Computed values

Crystal	Symmetry	Method	Surface energy per unit area [J/m^2]
tetragonal Ta<sub>3</sub>Be<sub>2</sub> (111)	No. 127	r2SCAN	3.0
monoclinic TiW<sub>4</sub> (11-1)	No. 12	r2SCAN	3.6